Computed values

[the study of a defect in DD-RSH-CAM (with r2SCAN's lattice and size correction)] beta-quartz SiO2, boron substituting for silicon: depth of the defect donor level below the conduction band edge (DD-RSH-CAM functional) = 8.93 eV, DD-RSH-CAM acceptor ionisation energy of the defect, measured from the valence band edge = 4.90 eV, deepest defect level from the nearest band edge (DD-RSH-CAM) = 4.90 eV
[DFT-HSE06] MgBe2N2 [P-3m1]: total magnetic moment per atom = 0.00 μ_B/atom
[DFT-r2SCAN] La1 Li1 Ni1 [Cmcm]: average vacancy-set energy = 0.96 eV
[DFT-r2SCAN] Mg1 Zr8 [Cmcm], (111) slab: E_surf = 1.74 J m⁻²
[r2SCAN+rVV10] F6 O2 P1 Sb1 [P-1], (2-21) slab: E_surf = 0.15 J m⁻²
[G0W0@r2SCAN] quartz-type AlAsO4: theoretical fundamental band gap from G₀W₀ = 8.01 eV
[DFT-r2SCAN] CuCdGaS3 [I-42d]: hydrogenic donor ionization energy ED = 22.5 meV, donor Bohr radius = 32.3 Å, effective static dielectric constant seen by a point charge = 9.9
[learned potential, on a structure that it relaxed and DFT didn't] Er1 Ni1 Si3 [Cmmm], (010) slab: H adsorption energy from a machine-learned potential (geometry optimized with that potential, not DFT) = -0.52 eV, MLIP adsorption energy of CO at the MLIP-relaxed geometry, without DFT relaxation = -0.73 eV, adsorption energy difference (H minus CO) from a machine-learning interatomic potential at its own optimized geometry without DFT reoptimization = 0.21 eV
[DFT-r2SCAN] Y2MgIr2 [P4/mbm], neutral Y vacancy, Y-rich: defect formation energy = 3.62 eV
[r2SCAN+rVV10] Ag3 K1 Se4 Ti1 [P-43m]: ρ = 4.72 g cm⁻³, energy relative to competing phases = 35 meV per atom, energy of cohesion = 3.65 eV/atom
[DFT-HSE06] As2 Ca1 Ga2 O7 [R32]: theoretical Eg^dir = 5.44 eV, theoretical electronic band gap Eg with SOC included = 5.28 eV
[DFT-r2SCAN] Cs1 Ge1 S4 Y1 [P21]: bulk modulus K = 25 GPa